PBEsol run on La5Si3O (P63/mcm), S substituting for O, 1 in 4 finished: average DOS within approximately ±0.4 eV of the Fermi level = 0.720 states/eV per atom
PBEsol run on CoPt, (001) film, about 7 Å thick finished: work function = 5.57 eV
HISS run on ScTi2PtN(100) (I4/mcm, tetragonal), 8.5 Å film finished: work function = 3.05 eV
HSE06 run on Na4SeS3 (P3m1) finished: calculated band gap = 2.12 eV
PET-MAD-S 1.6 (machine-learned potential) run on MgZrIrAl (F-43m) (remark: without LO-TO splitting) finished: top zone-centre optical mode = 330 1/cm
r²SCAN run on Ir3Si (I4/mcm), Pd substituting for Ir (13-fold site), 1 in 24 finished: a-axis lattice constant = 5.245 angstrom, lattice parameter c = 7.983 angstrom, doped-site bond distance d_avg, averaged over the 13 nearest neighbours = 2.745 angstrom, ΔV_atom/V_atom = 0.119 %
r²SCAN run on CuAlTe2 (copper aluminum ditelluride) (P3m1, trigonal) finished: a-axis lattice constant = 4.263 angstrom, lattice parameter c = 7.017 angstrom, mass per unit volume = 5.198 g/cm³, average nearest-neighbor distance ⟨dNN⟩ = 2.570 angstrom, average nearest-neighbor distance around Al (CN = 4) = 2.683 angstrom; vs expt.: CuAlTe2 (chalcopyrite, I-42d): density 5.5 g/cm³
r²SCAN run on Ruddlesden–Popper Sr3Ti2O7 (I4/mmm), H substituting for O (site 2 of 3), 1 in 14 (remark: doubtful: the moment doesn't fit the electron count, so bands are partly filled on this k-mesh) finished: total spin magnetic moment of the cell = 0.550 μ_B, largest atomic spin magnetic moment = 0.202 μ_B
PET-MAD-S 1.6+D3(BJ) (machine-learned potential) run on In3GaAsPSb2 (Amm2, orthorhombic) finished: volume = 28.9 Å³ per atom
r²SCAN run on MgHfAl2 (P4/mmm, tetragonal), neutral vacancy on the Mg sublattice (V(Mg)), 32-atom cell, from the pure elements (remark: doubtful) finished: E_f = 1.26 eV
PBEsol run on Fe4Ir4Mn4AlGa3 (P-43m, cubic) finished: mass per unit volume = 11.68 g/cm³, average nearest-neighbor distance ⟨dNN⟩ = 2.549 angstrom, a-axis lattice constant = 5.906 angstrom, average nearest-neighbor distance around Ga (CN = 8) = 2.558 angstrom, average nearest-neighbor distance around Al (CN = 8) = 2.554 angstrom
HISS+SOC run on TiSnPtSe6 (P312, trigonal), nanosheet, 1 layer finished: calculated Eg^dir = 1.554 eV
HSE06 run on BaPdSi3 (I4mm, tetragonal) finished: calculated band gap = 0.00 eV
HISS run on Nb3CN2 (P-6m2, hexagonal) finished: average DOS within approximately ±0.4 eV of the Fermi level = 0.316 states/eV per atom
SCAN run on orthorhombic beryllium silicon nitride(100), 12.4 Å film finished: calculated Eg^dir = 2.891 eV
HSE03 run on Y3NiGa3Sn2 (P-62m), (10-10) surface, 18.7 Å film finished: average DOS within approximately ±0.2 eV of the Fermi level = 0.411 states/eV per atom